## otherwise hydrogen-covered AlN(0001) surface, reaction H2O(g) + C2H5* → OH* + C2H6(g) (exchange with a surface group; the molecule's H atom bonds to the surface group's C atom, and the rest of the molecule stays on the surface) at a surface Al atom, H on three top atoms in four, a neighbouring Al bears H, 1.00 nm² cell
rev-vdW-DF2//r2SCAN+rVV10 results
remark: not checked against measurements; the surface rearranged as it relaxed
initial-state adsorption energy ΔE_ads (negative if energetically favourable): -1.96 eV
ΔE from infinitely separated reactants to infinitely separated products: -1.56 eV
reaction energy from isolated reactants to adsorbed products (before desorption): -2.19 eV
energy cost of releasing the product molecule from the surface into the gas phase: 0.63 eV